PBEsol run on α-cristobalite SiO2(101) with a single-silanol density of 4.9 nm⁻², band of the O-H stretch of weakly hydrogen-bonded OH bonded to Si (the higher in wavenumber of 2 such; 2 modes per cell) at the reacting site before the step O-H* + Hf(OEt)4 → O-Hf(OEt)3* + EtOH, 1.6 nm² supercell (remark: such values missed their lab check in r2SCAN+rVV10) finished: harmonic wavenumber (intensity-weighted mean) = 3588 cm-1
HSE06 run on germanium-I, Al_Ge–Sb_Ge pair, at the measured lattice, charge 0, C3v symmetry, local vibrational mode: the highest of 2, 2-fold degenerate finished: harmonic wavenumber (64-site cell, one k-point) = 401 cm-1
PBEsol run on β-Si3N4(0001) functionalized with NH2 at 6.0/nm² and NH at 6.0/nm², band of the wag of NH2 bonded to Hf and Si (mixed with the rock of NH2 bonded to Si; twist of NH2 bonded to Hf and Si; the higher in wavenumber of 2 such; one mode per cell) at the reacting site after the step N-HfCl(NH2)2* + NH3 → N-Hf(NH2)3* + HCl (earlier: HfCl4 binds at N-H and loses Cl as HCl, then NH3 replaces the grafted group's Cl with NH2, releasing HCl (twice)), 1.5 nm² supercell (remark: such values missed their lab check in r2SCAN+rVV10; the product may have lower forms) finished: harmonic wavenumber = 930 cm-1
r2SCAN+rVV10 run on clean monoclinic ZrO2(-111) surface, band of the Hf-Cl stretch of Cl bonded to Hf (one mode per cell) at the reacting site after the step HfCl4 → HfCl3* + Cl*, 1.3 nm² supercell (remark: such values missed their lab check in r2SCAN+rVV10; the product may have lower forms; less sure, as it couples to atoms that were held) finished: harmonic wavenumber = 395 cm-1
PBEsol run on bare Ru(0001), band of the antisymmetric C-H stretch of CH2 bonded to C and three Ru (one mode per cell) at the reacting site before the step ZnEt* → Zn* + Et* (earlier: ZnEt2 dissociates at its bond to Et), 1.0 nm² cell (remark: such values missed their lab check in r2SCAN+rVV10) finished: harmonic wavenumber = 2173 cm-1
r2SCAN run on wurtzite zinc(II) oxide, Si_Zn–Vac_Zn pair, charge 0, C1 symmetry, local vibrational mode: the 3rd highest of 5 found about its light atoms (remark: its lab check passed, but had no case like this; further local modes may be missing) finished: harmonic wavenumber = 806 cm-1, harmonic wavenumber (³⁰Si in place of ²⁸Si at the defect's Si) = 794 cm-1
PBEsol run on hydroxylated h-La2O3(0001) (10.0 OH nm⁻²), band of the antisymmetric La-O stretch of O bonded to Hf and three La (one mode per cell) at the reacting site after the step O-HfCl3* + H2O → O-HfCl2(OH)* + HCl (earlier: HfCl4 binds at O-H and loses Cl as HCl), 1.2 nm² supercell (remark: such values missed their lab check in r2SCAN+rVV10; one of several forms of this termination; the product may have lower forms; less sure, as it couples to atoms that were held) finished: harmonic wavenumber = 415 cm-1
PBEsol run on H/Si(110) (H-capped everywhere but the reacting site), band of the rock of GeH3 bonded to Ge (mixed with the motion of the slab's own bonds; one mode per cell) at the reacting site after the step Ge2H6(g) → Ge2H5* + H* (at two bonded surface atoms (bare Si and bare Si)), 1.3 nm² supercell (remark: the product may have lower forms) finished: harmonic wavenumber = 431 cm-1
r2SCAN run on MgO (space group Fm-3m), B on Mg's site next to a vacancy of O, charge 0, Cs symmetry, local vibrational mode: the highest of 2 (remark: its lab check passed, but had no case like this) finished: harmonic wavenumber = 771 cm-1, harmonic wavenumber (¹⁰B in place of ¹¹B at the defect's B) = 791 cm-1
PBEsol run on tungstenite (tungsten disulphide) (space group P63/mmc), C_S center, 2H polytype, at the measured lattice, charge -1, C3v symmetry, local vibrational mode: the highest of 2, 2-fold degenerate finished: harmonic wavenumber = 630 cm-1
RPBE run on 2H-molybdenum(IV) sulfide (space group P63/mmc), C_S–C_S pair, 2H polytype, at the measured lattice, charge -2, D3h symmetry, local vibrational mode: the highest of 4, shared by the defect's C and C finished: harmonic wavenumber = 686 cm-1
PBEsol run on Ir(111) (clean), band of the torsion of CH3 bonded to N (4 modes per cell) at the reacting site after the step Hf(NMe2)4 → Hf(NMe2)3* + NMe2*, 1.0 nm² supercell (remark: such values missed their lab check in r2SCAN+rVV10; the product may have lower forms) finished: harmonic wavenumber (intensity-weighted mean) = 306 cm-1
r2SCAN run on wurtzite GaN (space group P63mc), B on Ga's site next to Ca on Ga's site, charge 0, Cs symmetry, local vibrational mode: the 8th highest of 9, in a phonon gap (remark: its lab check passed, but had no case like this) finished: harmonic wavenumber = 439 cm-1, harmonic wavenumber (¹⁰B in place of ¹¹B at the defect's B) = 443 cm-1
PBEsol run on amorphous InGaZnO4 with a surface OH density of 6.9 nm⁻², band of the antisymmetric W-F stretch of F bonded to W (mixed with the W-O stretch of OH bonded to Ga and W; the lower in wavenumber of 2 such; one mode per cell) at the reacting site before the step O-WF5* + H2O → O-WF4(OH)* + HF (earlier: WF6 binds at O-H and loses F as HF), 1.2 nm² supercell (remark: such values missed their lab check in r2SCAN+rVV10; one small patch, and a learned potential made the glass; less sure, as it couples to atoms that were held) finished: harmonic wavenumber = 529 cm-1
PBEsol run on aminated monoclinic HfO2(001) with 3.8 bridging NH2 and 3.8 bridging OH per nm², band of the twist of NH2 bonded to two Hf (mixed with the wag of NH2 bonded to two Hf; one mode per cell) at the reacting site after the step N-H* + HfCl4 → N-HfCl3* + HCl, 1.1 nm² supercell (remark: such values missed their lab check in r2SCAN+rVV10; the product may have lower forms) finished: harmonic wavenumber = 685 cm-1
PBEsol run on 2H-tungsten(IV) selenide (space group P63/mmc), N_Se–N_Se pair, 2H polytype, at the measured lattice, charge 0, Cs symmetry, local vibrational mode: the 3rd highest of 8, shared by the defect's N and N finished: harmonic wavenumber = 583 cm-1